First-principles data

r2SCAN+rVV10 run on clean (110) surface of NiAl, surface Al atom (bonded to 6 Ni and 4 Al, and to O of the adsorbate; 0.1 Å above the adsorbate-free surface's top heavy atom; one of 2 alike) beside intact adsorbed Cr(CO)6, 1.08 nm⁻² coverage (remark: at best metastable, as a reacted form is lower) finished: Al-Ni bond length (min) = 2.41 angstrom, Al-Ni bond length (max) = 2.61 angstrom, shortest Al–Al bond length = 2.81 angstrom, largest bond length d(Al–Al) = 3.02 angstrom, length of the Al-O bond to the adsorbed species = 1.97 angstrom